First-principles data

Compound  Symmetry  System  Theory  Mean nearest neighbour distances (Y–O) [Å]  Mean nearest neighbour distances (La–O) [Å]
(Y0.104La0.896)2O3  Ia-3  configurationally random alloy  DFT (r2SCAN)  2.33  2.44